Calculated properties

compound  system  method  remark  HOMO energy relative to the vacuum level on the atom's side [eV]  energy of the lowest unoccupied state referenced to the atom-side vacuum level [eV]
single Cs atom on a pristine 2D GaSe sheet, one monolayer thick and freestanding  adsorption minimum, periodically repeated 64-atom sheet  HSE06+rVV10 on r²SCAN+rVV10 geometries  the spin state depends on the k-mesh  -2.29  -2.14